1. monoclinic Hf4Zr2C3N3 in Cm: vdW-DF-cx density of states N(E) averaged over approximately EF ± 0.4 eV 0.234 states/eV per atom
2. trigonal SnHfS2Se2 in P3m1: optB88-vdW formation enthalpy -1.01 eV/atom